{"compound": "BaCa2Ga2Al2", "space_group": "R-3m", "method": "DFT (r2SCAN)", "imaginary part of the interband dielectric function at 0.5 eV": 11, "imaginary part of the interband dielectric function at 0.75 eV": 6.8, "imaginary part of the interband dielectric function at 1 eV": 6.3, "imaginary part of the interband dielectric function at 1.25 eV": 7.3, "imaginary part of the interband dielectric function at 1.5 eV": 13, "imaginary part of the interband dielectric function at 2 eV": 30}
{"compound": "BaIr4Si4", "space_group": "I4/m", "method": "DFT (r2SCAN)", "imaginary part of the interband dielectric function at 3 eV": 9.9, "imaginary part of the interband dielectric function at 5 eV": 9.3}
{"compound": "Mg4NiAg2", "space_group": "R-3m", "method": "DFT (r2SCAN)", "imaginary part of the interband dielectric function at 3 eV": 8.3, "imaginary part of the interband dielectric function at 5 eV": 2.5}
{"compound": "NiPd5", "space_group": "P4/mmm", "method": "DFT (r2SCAN)", "imaginary part of the interband dielectric function at 0.5 eV": 112, "imaginary part of the interband dielectric function at 0.75 eV": 53, "imaginary part of the interband dielectric function at 1 eV": 40, "imaginary part of the interband dielectric function at 1.25 eV": 32, "imaginary part of the interband dielectric function at 1.5 eV": 28, "imaginary part of the interband dielectric function at 2 eV": 18}